1. monoclinic CuAg<sub>2</sub>C<sub>3</sub>N<sub>3</sub>Se<sub>2</sub>S (Cm): DFT-PBEsol static dielectric constant κ 6.2
2. hexagonal RbAcS<sub>2</sub> (P6<sub>3</sub>/mmc): r2SCAN+D4 static dielectric constant κ 10.6
3. trigonal FrK<sub>2</sub>F<sub>3</sub> (P-3m1), +2.4% uniaxial strain along [0001], other dimensions held: SG4 static dielectric constant κ 9.4
4. rhombohedral InAl<sub>5</sub>N<sub>4</sub>As<sub>2</sub> (R3), +1.6% biaxial strain in the (0001) plane: GW (G0W0 from r2SCAN) calculated smallest direct gap 2.594 eV
5. PbMgCd2TeSSe2 (P1): r2SCAN+rVV10 (remark: doubtful: it includes the strain energy of another functional's geometry) ΔH<sub>mix</sub> relative to PbCd<sub>3</sub>TeSSe<sub>2</sub> (Cm) and PbMg<sub>3</sub>TeSSe<sub>2</sub> (Cm) -0.262 meV atom⁻¹
6. trigonal Ni<sub>2</sub>CuGa<sub>3</sub> (P-3m1): mBEEF E<sub>f</sub> -0.33 eV per atom
7. tetragonal CaSr<sub>3</sub>Zn<sub>2</sub> (P4mm): DFT-r2SCAN near-Fermi-level density of states (DOS, window half-width ≈ 0.2 eV) 0.813 states/eV per atom, orientationally averaged unscreened plasma frequency 3.632 eV, ħω_p,ab 3.702 eV, Drude plasma energy ħω_p along the c axis 3.489 eV, ⟨ρλ⟩ (orientational average) 20.45 10⁻¹⁶ Ω m², basal-plane ρλ 19.29 10⁻¹⁶ Ω m²
8. cubic LaSc<sub>3</sub>S<sub>4</sub> (Pm-3m): DFT-PBEsol incompressibility 99 GPa
9. beta-molybdenum monoboride (Cmcm), +0.5% biaxial strain in the (010) plane: DFT-r2SCAN wavenumber of the lowest-lying optical phonon at the Brillouin zone centre (negative if imaginary) 199.7 1/cm
10. TiAl (Fd-3m): HSE12 net magnetization 0.95 μB/atom
11. monoclinic Cu<sub>3</sub>Ga<sub>2</sub> (C2/m): DFT-PBEsol near-Fermi-level density of states (DOS, window half-width ≈ 0.2 eV) 0.270 states/eV per atom, VRH shear modulus G 40.84 GPa, isotropic Young's modulus in the Voigt–Reuss–Hill (VRH) scheme 110.9 GPa, orientationally averaged unscreened plasma frequency 8.296 eV, ⟨ρλ⟩ (orientational average) 8.204 10⁻¹⁶ Ω m², polycrystalline Poisson's ratio ν (Hill average) 0.357
12. BaLaNaS3 (Cmcm): DFT-r2SCAN directionally averaged hole effective mass (harmonic mean) 1.191 m_0, ω<sub>max</sub>(Γ) of the simulation cell 305.3 1/cm
13. tetragonal Hf<sub>2</sub>NbZn (P4/mmm): DFT-PBEsol (remark: without LO-TO splitting) highest phonon wavenumber at q = 0 (without LO–TO splitting) 188 1/cm
14. Na4AuHCl2 (P2/m): DFT-HSE06 atomic volume 22.6 A^3/atom
15. monoclinic CaNa<sub>2</sub>SiSTe<sub>3</sub> (Cm): PET-OMat-S (machine-learned potential) (remark: without LO-TO splitting) highest phonon wavenumber at q = 0 (without LO–TO splitting) 479 1/cm
16. K2SnCl2I4 (C2/m): DFT-PBEsol directionally averaged hole effective mass (harmonic mean) 0.815 m_0
17. trigonal CoNiCuSn<sub>2</sub> (P3m1), -2% biaxial strain in the (11-20) plane: DFT-r2SCAN wavenumber of the lowest-lying optical phonon at the Brillouin zone centre (negative if imaginary) 104.5 1/cm
18. Sc2Ti2O7 (C2/m): DFT-r2SCAN (remark: doubtful: two programs disagree under PBEsol) lattice thermal conductivity (κ<sub>xx</sub> + κ<sub>yy</sub> + κ<sub>zz</sub>)/3 at room temperature 7.204 W/m-K, average lattice thermal conductivity of the isotopically pure crystal at room temperature 7.215 W/m-K
19. monoclinic MgCd<sub>2</sub>HgTe<sub>4</sub> (Pm), at 2 GPa: DFT-HSE06 largest Hg–ligand distance in the first coordination shell 2.809 Å, volumetric change -4.507 %
20. tetragonal SrScAs (P4/nmm): DFT-HSE06 (remark: without LO-TO splitting) highest phonon wavenumber at q = 0 (without LO–TO splitting) 289 1/cm
21. Ta4ZrRh (P4/mmm): PET-OMat-S (machine-learned potential) E<sub>f</sub> -0.10 eV per atom
22. AlB2-type magnesium diboride (P6/mmm): r2SCAN+SOC (ρλ)_c 11.01 10⁻¹⁶ Ω m²
23. monoclinic lead hafnate (P2<sub>1</sub>/m): DFT-r2SCAN wavenumber of the lowest-lying optical phonon at the Brillouin zone centre (negative if imaginary) 57.99 1/cm, lattice thermal conductivity (κ<sub>xx</sub> + κ<sub>yy</sub> + κ<sub>zz</sub>)/3 at room temperature 5.826 W/m-K, average lattice thermal conductivity of the isotopically pure crystal at room temperature 5.836 W/m-K
24. rhombohedral Mg<sub>3</sub>Zn<sub>2</sub>S<sub>3</sub>Se<sub>2</sub> (R3m): PET-OMat-S (machine-learned potential) VRH shear modulus G 21.47 GPa, isotropic Young's modulus in the Voigt–Reuss–Hill (VRH) scheme 56.99 GPa, elastic stiffness constant C<sub>11</sub> 91.48 GPa, elastic stiffness constant C<sub>12</sub> 40.83 GPa, elastic stiffness constant C<sub>13</sub> 33.73 GPa, elastic stiffness constant C<sub>33</sub> 94.63 GPa